Relaxed structures from a DFT study of Cr on Al's site in Al8SbAs7 (F-43m)

They can include metastable forms and reference structures, such as a clean host or a free molecule. Learned potentials proposed many of the starting structures, and made any amorphous part.

A periodic cell (Al31As28CrSb4, charge -2, atomic moments summing to 3.6 μB), relaxed in r2SCAN with forces of up to 0.11 eV/Å left:
64
Lattice="0 11.485 0 -11.485 0 0 0 0 11.485" pbc="T T T"
As -5.742 0.017 0.005
Sb 0 0.001 0
As -2.864 2.86 0.014
As -11.466 5.742 0.005
As -8.624 8.619 0.014
Al -4.303 1.429 1.428
Al -1.433 4.317 1.43
Al -10.054 7.181 1.427
Al -7.167 10.051 1.43
Al -9.988 1.496 1.489
Al -7.225 4.259 1.483
Al -4.25 7.233 1.487
Al -1.498 9.985 1.491
As -5.733 2.861 2.849
As -8.623 5.751 2.849
As -2.871 0.014 2.859
As -0.004 2.872 2.868
As -2.87 5.738 2.875
As -11.469 8.612 2.86
As -5.746 8.613 2.875
As -8.612 11.48 2.868
Al -7.23 1.495 4.246
Al -9.988 4.253 4.246
Al -1.437 1.431 4.314
Al -4.35 4.322 4.319
Al -7.162 7.134 4.319
Al -1.501 7.27 4.257
Al -10.053 10.047 4.314
Al -4.214 9.983 4.256
As -11.479 0.005 5.739
As -8.623 2.86 5.741
As -2.867 2.882 5.731
As -5.76 5.724 5.709
Sb -0.004 5.739 5.737
As -8.601 8.617 5.731
As -2.843 8.641 5.711
Sb -5.745 11.48 5.737
Al -7.154 4.33 7.124
Al -1.448 10.036 7.132
Al -10.055 1.429 7.161
Al -4.249 1.496 7.229
Al -9.989 7.235 7.229
Cr -4.301 7.183 7.182
Al -1.492 4.251 7.27
Al -7.233 9.992 7.269
As -8.625 0.026 8.611
As -11.458 2.859 8.61
As -5.74 2.89 8.605
As -8.594 5.744 8.604
As -2.828 5.715 8.637
As -0.008 8.613 8.609
As -5.77 8.656 8.637
As -2.871 11.475 8.609
Al -7.164 1.442 10.041
Al -1.494 1.491 9.983
Al -10.042 4.32 10.041
Al -4.201 4.259 9.977
Al -1.439 7.133 10.04
Al -7.224 7.282 9.977
Al -9.993 9.99 9.984
Al -4.351 10.045 10.04
As -8.607 2.877 11.473
Sb -5.739 5.745 11.46
As -2.87 8.614 11.466

A periodic cell (Al31As28CrSb4, atomic moments summing to 2.7 μB), relaxed in r2SCAN:
64
Lattice="0 11.485 0 -11.485 0 0 0 0 11.485" pbc="T T T"
As -2.864 2.863 0.009
Sb -5.742 5.74 0.005
As -8.62 8.622 0.009
Al -4.306 1.431 1.426
Al -1.434 4.316 1.431
Al -10.05 7.178 1.426
Al -7.168 10.051 1.432
Al -9.988 1.496 1.488
Al -7.236 4.248 1.491
Al -4.247 7.236 1.489
Al -1.486 9.998 1.481
As -2.856 0.021 2.849
As -11.462 8.627 2.848
As -5.737 2.876 2.871
As -0.001 2.876 2.862
As -8.606 5.747 2.872
As -2.867 5.747 2.872
As -5.737 8.616 2.872
As -8.609 11.484 2.863
Al -7.233 1.492 4.247
Al -9.992 4.25 4.246
Al -1.469 7.257 4.225
Al -4.226 10.012 4.226
Al -1.426 1.436 4.301
Al -4.306 4.324 4.32
Al -7.159 7.177 4.321
Al -10.048 10.058 4.301
As -11.47 0.015 5.726
As -8.62 2.864 5.739
As -2.871 2.869 5.731
Sb -0.001 5.745 5.733
As -8.617 8.611 5.73
As -2.821 8.661 5.701
Sb -5.736 11.484 5.734
As -5.745 5.739 5.795
Al -10.051 1.43 7.164
Al -4.25 1.492 7.233
Al -7.191 4.294 7.179
Al -1.5 4.254 7.222
Al -9.994 7.233 7.233
Cr -4.267 7.223 7.155
Al -7.229 9.982 7.219
Al -1.411 10.072 7.151
As -8.608 0 8.611
As -11.482 2.873 8.609
As -5.75 2.863 8.613
As -8.624 5.732 8.613
As -2.909 5.727 8.62
As -5.761 8.576 8.624
As -0.004 8.62 8.605
As -2.864 11.479 8.604
Al -1.493 1.491 9.987
Al -4.258 4.228 10.008
Al -7.259 7.223 10.01
Al -1.44 7.181 10.036
Al -9.994 9.994 9.989
Al -4.302 10.042 10.037
Al -7.174 1.427 10.052
Al -10.06 4.31 10.053
Sb -11.481 0.006 11.48
As -8.613 2.872 11.474
As -0.006 5.745 11.478
As -2.867 8.615 11.474
As -5.741 11.478 11.476

A periodic cell (Al31As28CrSb4, charge +2, atomic moments summing to 1.6 μB), relaxed in r2SCAN:
64
Lattice="0 11.485 0 -11.485 0 0 0 0 11.485" pbc="T T T"
Sb -0.002 -0.001 -0.001
As -2.861 2.864 0.005
As -8.619 8.622 0.005
Al -4.306 1.423 1.433
Al -1.417 4.307 1.423
Al -10.061 7.178 1.432
Al -7.177 10.068 1.422
Al -9.974 1.51 1.494
Al -7.241 4.243 1.488
Al -4.223 7.262 1.492
Al -1.49 9.993 1.492
As -5.737 2.878 2.863
As -0.006 2.867 2.868
As -8.606 5.747 2.863
As -2.872 5.726 2.852
As -5.759 8.612 2.852
As -0.005 8.619 2.869
As -8.616 11.478 2.868
As -2.864 11.479 2.869
Al -7.236 1.513 4.238
Al -9.972 4.248 4.238
Al -1.489 7.227 4.236
Al -4.256 9.995 4.236
Al -1.425 1.419 4.302
Al -4.29 4.305 4.299
Al -7.179 7.193 4.299
Al -10.065 10.059 4.301
Sb -5.747 0.004 5.737
As -8.611 2.874 5.745
As -2.871 2.859 5.717
Sb -11.48 5.736 5.737
As -8.625 8.613 5.717
As -0.009 11.475 5.733
As -5.712 5.772 5.757
As -2.899 8.585 5.773
Al -10.059 1.425 7.158
Al -4.227 1.509 7.241
Al -1.48 4.219 7.2
Al -7.174 4.31 7.185
Cr -4.304 7.179 7.208
Al -9.975 7.257 7.241
Al -7.264 10.004 7.2
Al -1.42 10.064 7.197
As -8.614 0.01 8.612
As -11.473 2.87 8.612
As -5.752 2.865 8.607
As -8.619 5.732 8.607
As -2.86 5.748 8.589
As -5.735 8.624 8.589
As 0 8.616 8.611
As -2.868 11.483 8.611
Al -1.483 1.505 9.989
Al -4.236 4.233 9.995
Al -7.25 7.247 9.996
Al -9.979 10.001 9.99
Al -7.174 1.43 10.053
Al -10.054 4.31 10.053
Al -1.413 7.195 10.059
Al -4.289 10.071 10.059
As -5.747 0.002 11.478
As -8.612 2.872 11.466
As -11.482 5.737 11.478
Sb -5.746 5.737 11.474
As -2.865 8.619 11.466

A periodic cell (Al63As56CrSb8, charge +1, atomic moments summing to 2.1 μB), relaxed in r2SCAN with forces of up to 0.11 eV/Å left:
128
Lattice="-11.485 0 11.485 0 11.485 11.485 -11.485 11.485 0" pbc="T T T"
As -8.639 11.469 2.844
As -5.739 2.874 2.871
As -0.035 2.868 2.875
As -8.61 5.746 2.872
As -2.876 5.742 2.875
As -5.751 8.616 2.874
Al -4.318 4.313 4.309
Al -7.175 7.172 4.311
Al -10.078 10.038 4.32
Al -12.94 12.887 4.33
As -8.613 2.872 5.744
As -2.874 2.876 5.74
As -5.743 5.743 5.746
Sb -0.006 5.744 5.742
As -14.356 8.614 5.745
As -8.611 8.617 5.734
Sb -5.745 11.48 5.738
As -8.612 14.351 5.749
As -2.87 8.616 5.752
As -11.489 11.48 5.75
Al -7.179 4.311 7.17
Al -10.001 7.241 7.233
Al -4.31 7.176 7.175
Al -12.921 10.047 7.181
Al -7.237 9.992 7.239
Al -10.055 12.915 7.178
Al -15.731 12.964 7.238
Al -12.978 15.732 7.243
As -5.743 2.874 8.608
As -14.356 5.749 8.61
As -8.612 5.744 8.608
As -2.871 5.75 8.618
As -17.221 8.615 8.61
As -11.49 8.612 8.617
As -5.732 8.614 8.617
As -0.002 8.634 8.632
As -14.354 11.478 8.618
As -8.612 11.49 8.611
As -11.478 14.356 8.613
As -5.751 14.352 8.611
As -8.616 17.216 8.61
Al -10.076 4.332 10.025
Al -12.921 7.178 10.05
Al -7.241 7.243 9.993
Al -15.789 10.047 10.049
Al -9.99 9.993 9.988
Al -18.636 12.885 10.026
Al -12.977 12.981 9.99
Al -15.728 15.729 9.994
Al -4.307 10.061 10.053
Al -7.176 12.918 10.054
Al -10.053 15.795 10.055
Al -12.912 18.662 10.056
As -8.595 2.882 11.44
As -11.487 5.743 11.484
Sb -5.741 5.745 11.483
As -14.354 8.613 11.481
As -8.614 8.616 11.489
As -2.851 8.633 11.482
As -17.221 11.479 11.483
Sb -11.483 11.486 11.482
As -5.742 11.484 11.48
As -14.354 14.355 11.49
As -8.613 14.357 11.478
As -2.88 14.356 11.488
As -11.486 17.228 11.482
Sb -5.742 17.224 11.482
As -8.61 20.083 11.488
Sb -22.873 11.567 11.582
Al -12.942 4.328 12.895
Al -10.057 7.183 12.911
Al -18.65 10.037 12.892
Al -7.177 10.06 12.914
Al -15.789 12.915 12.912
Al -4.324 12.92 12.914
Al -12.912 15.794 12.914
Al -10.052 18.646 12.916
Al -15.737 7.24 12.969
Al -12.977 9.994 12.976
Al -9.989 12.981 12.977
Cr -21.393 13.095 13.035
Al -18.718 15.732 13.003
Al -7.238 15.733 12.976
Al -15.726 18.73 12.991
Al -12.964 21.486 13.011
As -8.621 5.75 14.352
As -11.479 8.615 14.353
As -5.755 8.613 14.352
As -14.356 11.49 14.354
As -8.614 11.48 14.354
As -2.884 11.49 14.355
As -17.219 14.347 14.357
As -11.489 14.355 14.354
As -14.357 17.215 14.352
As -11.479 20.083 14.359
Al -12.978 7.245 15.728
Al -15.729 9.993 15.73
Al -18.729 12.983 15.726
Al -7.24 12.982 15.727
Al -21.459 15.729 15.734
Al -9.99 15.731 15.727
Al -12.989 18.711 15.738
Al -15.743 21.466 15.735
Al -10.054 10.059 15.791
Al -12.914 12.918 15.79
Al -15.796 15.796 15.798
Al -18.658 18.659 15.796
As -8.618 8.613 17.214
As -11.487 11.484 17.226
Sb -5.747 11.488 17.224
As -14.356 14.351 17.217
As -17.227 17.228 17.223
Sb -11.483 17.221 17.226
Al -10.054 12.92 18.644
Al -12.914 10.061 18.661
Al -15.727 12.982 18.726
Al -12.989 15.734 18.714
Al -18.653 15.799 18.656
Al -21.466 18.729 18.727
Al -15.797 18.66 18.654
Al -18.72 21.465 18.711
As -14.335 11.486 20.119
As -8.616 11.49 20.087
As -11.48 14.354 20.091
Al -12.961 12.997 21.494
Al -15.738 15.737 21.461
Al -18.714 18.713 21.461
Al -21.446 21.486 21.49

A periodic cell (Al63As56CrSb8, charge +1, atomic moments summing to 2.1 μB), relaxed in r2SCAN:
128
Lattice="-11.485 0 11.485 0 11.485 11.485 -11.485 11.485 0" pbc="T T T"
As -2.88 2.872 0.009
As -2.881 0.009 2.872
As -5.742 2.872 2.871
As -0.024 2.868 2.865
As -2.879 5.745 2.878
As -5.746 8.611 2.877
As -8.615 11.459 2.871
Al -4.318 4.308 4.309
Al -7.178 7.169 4.306
Al -10.078 10.031 4.328
Al -12.939 12.898 4.327
As -8.613 2.872 5.744
As -2.874 2.877 5.741
As -5.742 5.746 5.74
Sb -0.011 5.746 5.745
As -14.358 8.612 5.748
As -8.608 8.612 5.738
As -11.488 11.486 5.745
Sb -5.741 11.476 5.741
As -2.869 8.617 5.754
As -8.622 14.354 5.751
Al -7.174 4.31 7.166
Al -10.001 7.24 7.233
Al -4.311 7.174 7.174
Al -12.92 10.05 7.175
Al -7.241 9.991 7.245
Al -10.057 12.914 7.183
Al -15.732 12.97 7.236
Al -12.979 15.729 7.245
As -8.611 0.008 8.603
As -11.475 2.872 8.603
As -5.742 2.878 8.608
As -14.358 5.747 8.611
As -8.606 5.745 8.605
As -2.867 5.755 8.616
As -17.222 8.611 8.61
As -11.492 8.615 8.612
As -5.73 8.618 8.615
As -0.007 8.633 8.634
As -14.356 11.478 8.612
As -8.616 11.49 8.617
As -2.853 11.476 8.631
As -11.481 14.355 8.617
As -5.749 14.355 8.61
As -8.615 17.222 8.608
Al -10.073 4.334 10.027
Al -12.921 7.178 10.046
Al -7.238 7.246 9.991
Al -15.793 10.049 10.046
Al -9.994 9.99 9.99
Al -18.64 12.899 10.029
Al -12.979 12.976 9.99
Al -15.723 15.731 9.99
Al -4.313 10.061 10.063
Al -7.177 12.92 10.052
Al -10.049 15.793 10.051
Al -12.908 18.657 10.062
As -8.618 2.871 11.458
As -11.487 5.748 11.482
Sb -5.736 5.747 11.475
As -14.355 8.615 11.475
As -8.616 8.616 11.49
As -2.849 8.635 11.479
As -17.224 11.485 11.479
Sb -11.483 11.487 11.482
As -5.751 11.488 11.487
As -14.354 14.354 11.488
As -8.614 14.356 11.478
As -11.482 17.218 11.485
Sb -5.742 17.224 11.482
As -8.612 20.087 11.49
Sb -22.898 11.56 11.556
Al -12.941 4.333 12.897
Al -10.057 7.182 12.913
Al -18.641 10.031 12.892
Al -7.178 10.054 12.918
Al -15.787 12.912 12.911
Al -4.324 12.918 12.917
Al -12.917 15.793 12.917
Al -10.052 18.645 12.915
Al -15.734 7.24 12.967
Al -12.977 9.992 12.972
Cr -21.404 13.044 13.045
Al -9.991 12.98 12.976
Al -18.717 15.739 12.992
Al -7.239 15.731 12.975
Al -15.723 18.732 12.982
Al -12.969 21.486 13.009
As -17.215 14.356 14.348
As -8.616 5.752 14.352
As -11.48 8.617 14.353
As -5.748 8.612 14.353
As -14.351 11.49 14.352
As -8.614 11.482 14.353
As -11.489 14.356 14.353
As -14.358 17.221 14.353
As -8.614 17.227 14.354
As -11.478 20.086 14.356
Al -12.979 7.246 15.729
Al -15.724 9.991 15.727
Al -18.72 13 15.733
Al -7.239 12.979 15.73
Al -21.462 15.737 15.734
Al -9.992 15.73 15.729
Al -12.988 18.715 15.738
Al -15.739 21.467 15.736
Al -10.05 10.054 15.79
Al -12.915 12.92 15.791
Al -15.795 15.798 15.798
Al -18.657 18.66 15.797
As -8.615 8.612 17.22
As -11.483 11.487 17.218
Sb -5.745 11.486 17.223
As -14.357 14.355 17.22
As -17.23 17.225 17.225
Sb -11.484 17.224 17.225
Al -10.052 12.917 18.645
Al -12.907 10.06 18.655
Al -15.725 12.984 18.728
Al -12.987 15.735 18.717
Al -18.658 15.796 18.657
Al -21.472 18.73 18.728
Al -15.798 18.656 18.655
Al -18.717 21.467 18.714
Al -12.971 13.008 21.483
Al -15.736 15.734 21.465
Al -18.717 18.714 21.465
Al -21.446 21.485 21.484

A periodic cell (Al63As56CrSb8, charge -1, atomic moments summing to 3.2 μB), relaxed in r2SCAN:
128
Lattice="-11.485 0 11.485 0 11.485 11.485 -11.485 11.485 0" pbc="T T T"
As -2.876 2.878 0.006
As -8.607 8.612 0.005
As -2.878 0.003 2.882
As -5.736 2.875 2.876
As -0.101 2.873 2.879
As -8.611 5.75 2.876
As -2.886 5.754 2.876
As -11.481 8.61 2.879
As -5.731 8.601 2.876
As -8.604 11.381 2.884
Al -4.308 4.317 4.319
Al -7.169 7.179 4.318
Al -10.035 10.039 4.322
Al -12.934 12.939 4.321
As -5.741 5.745 5.747
As -11.493 11.48 5.734
As -8.632 14.34 5.722
As -8.611 2.874 5.753
As -2.885 2.875 5.756
As -8.611 8.602 5.756
As -2.862 8.621 5.763
Al -7.169 4.317 7.181
Al -9.99 7.238 7.237
Al -4.308 7.178 7.179
Al -7.23 9.985 7.239
Al -12.916 10.053 7.168
Al -10.063 12.909 7.162
Al -15.732 12.981 7.238
Al -12.985 15.741 7.239
As -11.481 2.878 8.612
As -5.728 2.874 8.601
As -8.612 5.756 8.601
As -2.863 5.762 8.624
As -11.496 8.61 8.614
As -5.725 8.621 8.625
As -20.091 11.488 8.612
As -14.359 11.474 8.613
As -8.616 11.487 8.61
As -11.484 14.356 8.61
As -5.757 14.353 8.607
As -8.617 17.214 8.607
Al -10.032 4.319 10.039
Al -7.23 7.236 9.989
Al -9.992 9.986 9.988
Al -18.649 12.939 10.037
Al -12.984 12.978 9.987
Al -15.733 15.741 9.988
Al -12.916 7.165 10.057
Al -15.803 10.053 10.057
Al -4.297 10.061 10.064
Al -7.177 12.912 10.052
Al -10.058 15.794 10.052
Al -12.909 18.675 10.063
As -8.602 2.88 11.381
As -11.491 5.728 11.481
As -14.358 8.61 11.477
As -8.617 8.607 11.489
As -17.239 11.48 11.479
Sb -11.488 11.482 11.483
As -5.743 11.488 11.49
As -14.361 14.355 11.488
As -8.614 14.357 11.481
Sb -17.221 17.234 11.494
As -11.482 17.229 11.489
As -14.331 20.124 11.496
Sb -22.886 11.575 11.576
Al -12.933 4.316 12.941
Al -10.063 7.158 12.91
Al -18.65 10.039 12.939
Al -7.177 10.05 12.913
Al -15.808 12.909 12.909
Al -4.304 12.92 12.922
Al -18.749 15.705 12.93
Al -12.919 15.794 12.913
Al -10.05 18.668 12.921
Al -15.734 7.237 12.983
Al -12.984 9.986 12.98
Al -9.992 12.978 12.979
Al -7.235 15.736 12.982
Al -15.721 18.733 12.976
Al -12.939 21.519 12.983
Cr -21.36 13.087 13.083
As -8.631 5.718 14.341
As -17.249 14.34 14.34
As -11.483 8.607 14.356
As -5.758 8.604 14.354
As -14.361 11.487 14.356
As -8.613 11.481 14.358
As -11.489 14.357 14.358
As -14.363 17.214 14.355
Al -12.983 7.236 15.742
Al -15.731 9.985 15.741
Al -18.751 12.931 15.705
Al -7.234 12.981 15.738
Al -21.529 15.703 15.705
Al -9.988 15.735 15.737
Al -12.983 18.717 15.728
Al -15.741 21.469 15.728
Al -10.058 10.05 15.794
Al -12.918 12.912 15.795
Al -15.818 15.778 15.779
Al -18.678 18.635 15.779
As -8.618 8.604 17.214
Sb -17.223 11.491 17.233
As -11.481 11.488 17.23
As -14.364 14.353 17.214
Sb -22.963 17.233 17.234
As -17.237 17.218 17.219
Sb -11.49 17.227 17.229
As -14.362 20.093 17.23
Sb -17.228 22.965 17.231
Al -18.677 15.778 18.637
Al -12.908 10.061 18.675
Al -10.05 12.919 18.67
Al -15.722 12.975 18.734
Al -12.984 15.725 18.718
Al -21.482 18.733 18.734
Al -15.803 18.651 18.654
Al -18.73 21.469 18.718
As -14.333 11.492 20.125
As -14.361 17.227 20.095
As -22.962 20.124 20.126
As -17.226 20.093 20.095
Al -12.938 12.979 21.519
Al -15.739 15.725 21.472
Al -18.729 18.717 21.473
Al -21.477 21.52 21.521
Sb -17.227 17.228 22.966

A periodic cell (Al63As56CrSb8, atomic moments summing to 2.7 μB), relaxed in r2SCAN:
128
Lattice="-11.485 0 11.485 0 11.485 11.485 -11.485 11.485 0" pbc="T T T"
As -8.614 8.611 0.01
As -5.732 2.872 2.871
As -8.609 5.749 2.874
As -11.482 8.598 2.884
As -5.734 8.606 2.875
As -8.645 11.377 2.946
As -14.353 11.489 2.875
Al -4.298 4.308 4.307
Al -7.166 7.171 4.315
Al -12.904 12.911 4.304
Al -10.065 9.992 4.372
Sb -5.738 0.002 5.741
As -8.608 2.878 5.744
As -5.727 5.741 5.738
As -8.621 14.346 5.747
As -14.342 14.357 5.733
As -14.363 8.612 5.751
As -8.597 8.589 5.77
As -11.491 11.478 5.753
Al -7.165 4.318 7.167
Al -9.999 7.241 7.239
Al -4.303 7.176 7.175
Al -7.227 9.992 7.25
Al -12.928 10.055 7.181
Al -10.06 12.911 7.179
Al -15.726 12.984 7.229
Al -12.974 15.735 7.237
As -8.613 0.012 8.603
As -5.735 2.88 8.605
As -8.597 5.769 8.587
As -2.857 5.758 8.616
As -11.497 8.619 8.615
As -5.713 8.625 8.621
As -14.367 11.483 8.619
As -8.613 11.491 8.618
As -11.483 14.356 8.618
As -5.748 14.357 8.612
As -8.618 17.221 8.613
Al -10.067 4.372 9.987
Al -12.929 7.183 10.049
Al -7.223 7.247 9.988
Al -9.991 9.99 9.991
Al -18.669 12.939 10.032
Al -12.984 12.98 9.994
Al -15.727 15.743 9.986
Al -15.815 10.062 10.057
Al -4.295 10.068 10.067
Al -7.171 12.918 10.055
Al -10.054 15.794 10.056
Al -12.906 18.669 10.062
As -8.653 2.947 11.378
As -14.355 2.876 11.488
Sb -17.226 5.745 11.485
As -11.491 5.758 11.47
Sb -5.734 5.75 11.486
As -14.367 8.623 11.476
As -8.609 8.614 11.486
As -17.259 11.493 11.485
Sb -11.483 11.487 11.484
As -5.741 11.491 11.492
As -14.365 14.356 11.489
As -8.611 14.357 11.482
As -11.485 17.224 11.489
As -14.323 20.127 11.49
Sb -22.88 11.579 11.575
Al -12.901 4.307 12.905
Al -10.058 7.179 12.908
Al -18.665 10.039 12.935
Al -7.172 10.053 12.916
Al -15.813 12.916 12.91
Al -4.302 12.92 12.919
Al -12.922 15.793 12.915
Al -10.054 18.656 12.921
Al -15.723 7.232 12.979
Al -12.984 9.994 12.976
Cr -21.273 13.04 13.04
Al -9.99 12.982 12.979
Al -18.745 15.736 12.951
Al -7.233 15.734 12.981
Al -15.72 18.738 12.975
Al -12.935 21.507 12.995
As -11.48 2.838 14.317
As -8.618 5.75 14.346
As -14.363 11.495 14.35
As -17.257 14.347 14.341
As -14.342 5.732 14.352
As -11.482 8.618 14.352
As -5.746 8.613 14.355
As -8.609 11.484 14.354
As -11.49 14.359 14.355
As -14.368 17.216 14.352
Al -12.974 7.237 15.733
Al -15.725 9.99 15.735
Al -18.743 12.953 15.732
Al -7.232 12.982 15.733
Al -21.472 15.713 15.71
Al -9.991 15.737 15.732
Al -12.995 18.713 15.734
Al -15.732 21.473 15.733
Al -10.051 10.055 15.79
Al -12.921 12.92 15.789
Al -15.82 15.788 15.781
Al -18.663 18.656 15.789
As -14.344 8.618 17.24
As -8.614 8.614 17.217
Sb -17.215 11.487 17.238
As -11.481 11.493 17.217
As -14.369 14.358 17.21
Sb -22.96 17.221 17.22
As -17.237 17.224 17.223
Sb -11.488 17.232 17.223
Al -10.052 12.926 18.65
Al -12.903 10.065 18.662
Al -15.715 12.982 18.738
Al -12.995 15.739 18.704
Al -18.666 15.791 18.655
Al -21.473 18.73 18.725
Al -15.806 18.657 18.656
Al -18.723 21.476 18.716
As -11.481 8.636 20.118
As -14.321 11.49 20.125
As -11.484 14.374 20.074
As -14.364 17.235 20.094
As -17.23 20.1 20.098
Al -12.933 12.999 21.502
Al -15.734 15.734 21.474
Al -18.725 18.721 21.476
Al -21.463 21.508 21.502

A periodic cell (Al31As28CrSb4, atomic moments summing to 2.7 μB), relaxed in r2SCAN:
64
Lattice="0 11.485 0 -11.485 0 0 0 0 11.485" pbc="T T T"
As -11.475 5.705 0.003
As -8.618 8.604 0
As -2.843 8.626 0.002
Sb -11.402 0.076 0.073
Al -4.315 1.419 1.429
Al -1.448 4.292 1.441
Al -10.06 7.159 1.426
Al -7.195 10.066 1.419
Cr -9.95 1.669 1.548
Al -7.24 4.224 1.453
Al -4.247 7.249 1.483
Al -1.468 10.017 1.498
As -0.1 2.818 2.943
As -5.746 2.861 2.857
As -8.629 5.71 2.85
As -2.884 5.742 2.875
As -11.477 8.607 2.869
As -5.77 8.61 2.864
As -8.669 11.48 2.855
As -2.884 11.479 2.879
Al -7.26 1.492 4.227
Al -10.008 4.217 4.243
Al -1.497 7.239 4.245
Al -4.261 9.974 4.243
Al -4.327 4.299 4.306
Al -7.196 7.148 4.295
Al -10.064 10.046 4.318
Al -1.496 1.406 4.37
As -8.618 2.863 5.748
As -5.748 5.742 5.732
Sb -0.004 5.746 5.743
As -8.618 8.601 5.723
As -2.874 8.611 5.749
Sb -5.749 11.479 5.732
As -2.902 2.874 5.761
As -0.017 11.47 5.753
Al -10.06 1.418 7.167
Al -4.253 1.492 7.245
Al -1.5 4.246 7.237
Al -7.175 4.308 7.165
Al -9.981 7.242 7.241
Al -4.314 7.165 7.171
Al -7.239 9.971 7.222
Al -1.431 10.039 7.189
As -11.477 2.87 8.6
As -5.732 2.878 8.595
As -8.607 5.742 8.599
As -2.864 5.754 8.616
As -11.482 8.616 8.639
As -5.73 8.611 8.609
As -8.602 11.483 8.592
As -2.863 11.474 8.626
Al -7.144 1.429 10.005
Al -1.47 1.5 10.002
Al -4.246 4.25 9.985
Al -10.032 4.3 10.027
Al -7.234 7.232 9.983
Al -9.972 10.019 10.008
Al -1.422 7.16 10.073
Al -4.304 10.041 10.063
As -8.562 2.86 11.382
As -2.877 2.861 11.483
Sb -5.735 5.748 11.478
As -5.744 11.483 11.471

A periodic cell (Al31As28CrSb4, charge +1, net moment 2 μB), relaxed in HSE06:
64
Lattice="0 11.485 0 -11.485 0 0 0 0 11.485" pbc="T T T"
Sb -11.435 0.051 0.026
As -2.885 2.869 0
As -8.617 8.601 0
Al -4.32 1.426 1.428
Al -1.465 4.336 1.395
Al -10.06 7.167 1.428
Al -7.15 10.021 1.395
Al -7.251 4.235 1.493
Al -4.254 7.233 1.476
Al -1.486 10 1.504
Cr -9.961 1.525 1.595
As -2.877 0.007 2.864
As -5.735 2.875 2.86
As -0.052 2.902 2.884
As -2.882 5.741 2.872
As -8.611 5.751 2.86
As -11.479 8.609 2.864
As -5.745 8.604 2.872
As -8.584 11.434 2.884
Al -7.231 1.521 4.245
Al -9.965 4.255 4.245
Al -1.501 7.24 4.241
Al -4.247 9.985 4.241
Al -1.464 1.413 4.331
Al -4.32 4.31 4.31
Al -7.176 7.166 4.31
Al -10.073 10.022 4.331
As -8.616 2.87 5.75
As -2.885 2.873 5.739
As -5.747 5.739 5.742
Sb -0.012 5.741 5.734
As -8.613 8.601 5.739
As -2.875 8.612 5.747
Sb -5.745 11.474 5.734
As -0.003 11.483 5.738
Al -10.06 1.426 7.167
Al -4.258 1.498 7.241
Al -7.176 4.31 7.176
Al -1.505 4.25 7.231
Al -9.988 7.228 7.241
Al -4.316 7.17 7.171
Al -7.236 9.981 7.231
Al -1.434 10.052 7.167
As -8.61 0.007 8.597
As -11.479 2.876 8.597
As -5.759 2.869 8.615
As -8.617 5.728 8.615
As -2.875 5.751 8.612
As -5.735 8.611 8.612
As -0.011 8.623 8.619
As -2.863 11.476 8.619
Al -7.175 1.413 10.043
Al -1.494 1.528 9.982
Al -10.074 4.311 10.043
Al -4.26 4.251 9.982
Al -7.235 7.226 9.982
Al -9.958 9.992 9.982
Al -1.439 7.176 10.052
Al -4.31 10.048 10.052
As -8.649 2.837 11.48
Sb -5.755 5.731 11.481
As -0.004 5.746 11.475
As -2.86 8.626 11.48
As -5.74 11.482 11.475

A periodic cell (Al31As28CrSb4, net moment 3 μB), relaxed in HSE06:
64
Lattice="0 11.485 0 -11.485 0 0 0 0 11.485" pbc="T T T"
As -2.883 2.866 0.005
As -8.62 8.604 0.005
As -2.85 8.636 0.002
Sb -11.413 0.073 0.062
Al -4.325 1.421 1.431
Al -7.244 4.242 1.444
Al -1.433 4.287 1.433
Al -10.065 7.161 1.431
Al -7.199 10.053 1.433
Cr -9.874 1.613 1.542
Al -4.24 7.246 1.485
Al -1.466 10.02 1.498
As -0.058 2.81 2.906
As -5.763 2.864 2.852
As -8.623 5.723 2.852
As -2.88 5.727 2.867
As -5.759 8.606 2.867
As -0.004 8.601 2.873
As -8.676 11.429 2.906
As -2.885 11.482 2.873
Al -7.265 1.484 4.235
Al -10.002 4.221 4.235
Al -1.507 7.226 4.246
Al -4.26 9.979 4.246
Al -1.474 1.408 4.348
Al -4.332 4.297 4.298
Al -7.189 7.154 4.298
Al -10.078 10.012 4.348
As -8.622 2.864 5.748
As -2.893 2.874 5.741
As -5.747 5.739 5.733
Sb -0.003 5.74 5.735
As -8.612 8.593 5.741
Sb -5.747 11.483 5.734
As -2.876 8.61 5.751
As -0.017 11.469 5.758
Al -10.064 1.422 7.172
Al -4.245 1.492 7.238
Al -1.504 4.249 7.228
Al -7.177 4.309 7.164
Al -9.994 7.241 7.238
Al -4.318 7.168 7.173
Al -7.237 9.982 7.227
Al -1.442 10.044 7.192
As -8.608 0.003 8.598
As -11.483 2.879 8.598
As -5.731 2.879 8.59
As -8.607 5.755 8.59
As -2.869 5.754 8.613
As -5.732 8.617 8.613
As -0.005 8.623 8.636
As -2.863 11.481 8.636
Al -7.154 1.439 10.009
Al -1.47 1.51 10.009
Al -10.047 4.332 10.01
Al -4.25 4.252 9.986
Al -7.235 7.236 9.986
Al -9.976 10.016 10.009
Al -1.433 7.171 10.067
Al -4.315 10.053 10.067
As -8.577 2.909 11.354
As -5.762 0 11.482
As -0.001 5.724 11.482
Sb -5.729 5.757 11.477
